DFT results

We ran HSE06+SOC on free holes in cubic Pb2ScTaO6 [Fm-3m] and found that its Seebeck coefficient S at T = 600 K and doping concentration 1e+18 cm⁻³ is 602 μV K⁻¹, its Seebeck coefficient S at T = 600 K and doping concentration 1e+19 cm⁻³ is 404 μV K⁻¹, its Seebeck coefficient S at T = 600 K and doping concentration 1e+20 cm⁻³ is 216 μV K⁻¹ and its Seebeck coefficient S at T = 600 K and doping concentration 1e+21 cm⁻³ is 98 μV K⁻¹.
When electrons in Sr3Ge2N2 [P21/m] is calculated with HSE06+SOC, the Seebeck coefficient S at T = 600 K and doping concentration 1e+18 cm⁻³ is -6 μV K⁻¹, the Seebeck coefficient S at T = 600 K and doping concentration 1e+19 cm⁻³ is -6 μV K⁻¹ and the Seebeck coefficient S at T = 600 K and doping concentration 1e+20 cm⁻³ is -6 μV K⁻¹.
When electron carriers in ZnS [P3m1] is calculated with HSE06+SOC, the Seebeck coefficient S at T = 600 K and doping concentration 1e+18 cm⁻³ is -378 μV K⁻¹, the Seebeck coefficient S at T = 600 K and doping concentration 1e+19 cm⁻³ is -190 μV K⁻¹ and the Seebeck coefficient S at T = 600 K and doping concentration 1e+20 cm⁻³ is -60 μV K⁻¹.
When electron carriers in BaAuSe3 [P21/m] is calculated with r2SCAN+SOC (remark: The undoped crystal's own electrons and holes change the coefficient by 10 μV/K or more up to 10²¹ per cm³ at 300 K, up to 10²¹ at 600 K and up to 10²¹ at 900 K, and the second set's often at heavier doping and lower temperature too. Those values, of which some even have their sign reversed, hang on the overlap, and on giving electrons and holes the same relaxation time. r2SCAN can close a real gap. HSE06 gives these bands no gap), the Seebeck coefficient S at T = 600 K and doping concentration 1e+20 cm⁻³ is 1 μV K⁻¹ and the Seebeck coefficient S at T = 600 K and doping concentration 1e+21 cm⁻³ is 5 μV K⁻¹.
When electrons in La2SnO2S3 [Pnma] is calculated with HSE06+SOC, the Seebeck coefficient S at T = 600 K and doping concentration 1e+18 cm⁻³ is -518 μV K⁻¹, the Seebeck coefficient S at T = 600 K and doping concentration 1e+19 cm⁻³ is -323 μV K⁻¹, the Seebeck coefficient S at T = 600 K and doping concentration 1e+20 cm⁻³ is -150 μV K⁻¹ and the Seebeck coefficient S at T = 600 K and doping concentration 1e+21 cm⁻³ is -93 μV K⁻¹.
When holes in ZrGeTe [P4/nmm] is calculated with r2SCAN+SOC (remark: The undoped crystal's own electrons and holes change the coefficient by 10 μV/K or more up to 10²¹ per cm³ at 300 K, up to 10²¹ at 600 K and up to 10²¹ at 900 K, and the second set's often at heavier doping and lower temperature too. Those values, of which some even have their sign reversed, hang on the overlap, and on giving electrons and holes the same relaxation time. r2SCAN can close a real gap. HSE06 gives these bands no gap), the Seebeck coefficient S at T = 600 K and doping concentration 1e+18 cm⁻³ is -1 μV K⁻¹, the Seebeck coefficient S at T = 600 K and doping concentration 1e+19 cm⁻³ is -1 μV K⁻¹ and the Seebeck coefficient S at T = 600 K and doping concentration 1e+20 cm⁻³ is -1 μV K⁻¹.
When holes in Hg5Te4S [R3m] is calculated with r2SCAN+SOC (remark: The undoped crystal's own electrons and holes change the coefficient by 10 μV/K or more up to 10¹⁹ per cm³ at 300 K, up to 10²⁰ at 600 K and up to 10²⁰ at 900 K, and the second set's often at heavier doping and lower temperature too. Those values, of which some even have their sign reversed, hang on the gap, and on giving electrons and holes the same relaxation time. r2SCAN usually makes a gap too narrow), the Seebeck coefficient S at T = 600 K and doping concentration 1e+18 cm⁻³ is -1 μV K⁻¹.
When free holes in Bi3SeS3 [P21/m] is calculated with HSE06+SOC, the Seebeck coefficient S at T = 600 K and doping concentration 1e+20 cm⁻³ is -6 μV K⁻¹.
We ran HSE06+SOC on holes in AgRhS2 [P21/m] and found that its Seebeck coefficient S at T = 600 K and doping concentration 1e+18 cm⁻³ is 765 μV K⁻¹, its Seebeck coefficient S at T = 600 K and doping concentration 1e+19 cm⁻³ is 567 μV K⁻¹, its Seebeck coefficient S at T = 600 K and doping concentration 1e+20 cm⁻³ is 369 μV K⁻¹ and its Seebeck coefficient S at T = 600 K and doping concentration 1e+21 cm⁻³ is 174 μV K⁻¹.
We ran r2SCAN+SOC on electrons in TlHg5Cl11 [C2/m] and found that its Seebeck coefficient S at T = 600 K and doping concentration 1e+21 cm⁻³ is -40 μV K⁻¹.
When free holes in 21R-SiC is calculated with r2SCAN+SOC, the Seebeck coefficient S at T = 600 K and doping concentration 1e+18 cm⁻³ is 695 μV K⁻¹.
When free holes in CaZrO3 [Cmcm] is calculated with HSE06+SOC, the Seebeck coefficient S at T = 600 K and doping concentration 1e+18 cm⁻³ is 829 μV K⁻¹, the Seebeck coefficient S at T = 600 K and doping concentration 1e+19 cm⁻³ is 631 μV K⁻¹, the Seebeck coefficient S at T = 600 K and doping concentration 1e+20 cm⁻³ is 434 μV K⁻¹ and the Seebeck coefficient S at T = 600 K and doping concentration 1e+21 cm⁻³ is 246 μV K⁻¹.
We ran HSE06+SOC on free holes in half-Heusler VCoSn and found that its Seebeck coefficient S at T = 600 K and doping concentration 1e+18 cm⁻³ is 848 μV K⁻¹, its Seebeck coefficient S at T = 600 K and doping concentration 1e+19 cm⁻³ is 649 μV K⁻¹, its Seebeck coefficient S at T = 600 K and doping concentration 1e+20 cm⁻³ is 452 μV K⁻¹ and its Seebeck coefficient S at T = 600 K and doping concentration 1e+21 cm⁻³ is 261 μV K⁻¹.
When holes in InCl3 [C2/m] is calculated with HSE06+SOC, the Seebeck coefficient S at T = 600 K and doping concentration 1e+18 cm⁻³ is 836 μV K⁻¹, the Seebeck coefficient S at T = 600 K and doping concentration 1e+19 cm⁻³ is 638 μV K⁻¹, the Seebeck coefficient S at T = 600 K and doping concentration 1e+20 cm⁻³ is 440 μV K⁻¹ and the Seebeck coefficient S at T = 600 K and doping concentration 1e+21 cm⁻³ is 245 μV K⁻¹.
We ran HSE06+SOC on electron carriers in Ba3ScTe5 [P63/mcm] and found that its Seebeck coefficient S at T = 600 K and doping concentration 1e+19 cm⁻³ is 2 μV K⁻¹, its Seebeck coefficient S at T = 600 K and doping concentration 1e+20 cm⁻³ is 2 μV K⁻¹ and its Seebeck coefficient S at T = 600 K and doping concentration 1e+21 cm⁻³ is 8 μV K⁻¹.
When free holes in Li2La2Si3 [Cmcm] is calculated with r2SCAN+SOC (remark: The undoped crystal's own electrons and holes change the coefficient by 10 μV/K or more up to 10²⁰ per cm³ at 300 K, up to 10²¹ at 600 K and up to 10²¹ at 900 K, and the second set's often at heavier doping and lower temperature too. Those values, of which some even have their sign reversed, hang on the overlap, and on giving electrons and holes the same relaxation time. r2SCAN can close a real gap), the Seebeck coefficient S at T = 600 K and doping concentration 1e+19 cm⁻³ is -14 μV K⁻¹ and the Seebeck coefficient S at T = 600 K and doping concentration 1e+20 cm⁻³ is -8 μV K⁻¹.
When free holes in ZnO [P63mc] is calculated with HSE06+SOC, the Seebeck coefficient S at T = 600 K and doping concentration 1e+18 cm⁻³ is 746 μV K⁻¹, the Seebeck coefficient S at T = 600 K and doping concentration 1e+19 cm⁻³ is 548 μV K⁻¹, the Seebeck coefficient S at T = 600 K and doping concentration 1e+20 cm⁻³ is 351 μV K⁻¹ and the Seebeck coefficient S at T = 600 K and doping concentration 1e+21 cm⁻³ is 170 μV K⁻¹.
We ran r2SCAN+SOC on electron carriers in SnSb2Te4 [R-3m] (remark: The undoped crystal's own electrons and holes change the coefficient by 10 μV/K or more up to 10¹⁸ per cm³ at 300 K, up to 10¹⁹ at 600 K and up to 10²⁰ at 900 K, and the second set's often at heavier doping and lower temperature too. Those values, of which some even have their sign reversed, hang on the gap, and on giving electrons and holes the same relaxation time. r2SCAN usually makes a gap too narrow. HSE06 gives these bands a gap of 0.12 eV) and found that its Seebeck coefficient S at T = 600 K and doping concentration 1e+18 cm⁻³ is 76 μV K⁻¹, its Seebeck coefficient S at T = 600 K and doping concentration 1e+19 cm⁻³ is -86 μV K⁻¹, its Seebeck coefficient S at T = 600 K and doping concentration 1e+20 cm⁻³ is -132 μV K⁻¹ and its Seebeck coefficient S at T = 600 K and doping concentration 1e+21 cm⁻³ is -111 μV K⁻¹.
When electrons in Ge5Te4Se [I4/mmm] is calculated with r2SCAN+SOC (remark: The undoped crystal's own electrons and holes change the coefficient by 10 μV/K or more up to 10¹⁹ per cm³ at 300 K, up to 10²⁰ at 600 K and up to 10²⁰ at 900 K, and the second set's often at heavier doping and lower temperature too. Those values, of which some even have their sign reversed, hang on the gap, and on giving electrons and holes the same relaxation time. r2SCAN usually makes a gap too narrow. HSE06 gives these bands a gap of 0.25 eV), the Seebeck coefficient S at T = 600 K and doping concentration 1e+19 cm⁻³ is 30 μV K⁻¹.
We ran HSE06+SOC on free holes in ordered Ba1.5Sr1.5SbN [P63/mmc] and found that its Seebeck coefficient S at T = 600 K and doping concentration 1e+21 cm⁻³ is 54 μV K⁻¹.
When electron carriers in MgSb4Te7 [P-3m1] is calculated with r2SCAN+SOC (remark: The undoped crystal's own electrons and holes change the coefficient by 10 μV/K or more up to 10¹⁸ per cm³ at 300 K, up to 10¹⁹ at 600 K and up to 10¹⁹ at 900 K, and the second set's often at heavier doping and lower temperature too. Those values hang on the gap, and on giving electrons and holes the same relaxation time. r2SCAN can close a real gap. HSE06 gives these bands a gap of 0.12 eV), the Seebeck coefficient S at T = 600 K and doping concentration 1e+18 cm⁻³ is -33 μV K⁻¹.
When electron carriers in Ca3SnTe4 [P4/mmm] is calculated with HSE06+SOC, the Seebeck coefficient S at T = 600 K and doping concentration 1e+21 cm⁻³ is -46 μV K⁻¹.
We ran HSE06+SOC on electrons in α-PbO2 [Pbcn] and found that its Seebeck coefficient S at T = 600 K and doping concentration 1e+18 cm⁻³ is -162 μV K⁻¹ and its Seebeck coefficient S at T = 600 K and doping concentration 1e+19 cm⁻³ is -123 μV K⁻¹.
We ran HSE06+SOC on electron carriers in YNb3S6 [P63/mcm] and found that its Seebeck coefficient S at T = 600 K and doping concentration 1e+21 cm⁻³ is -65 μV K⁻¹.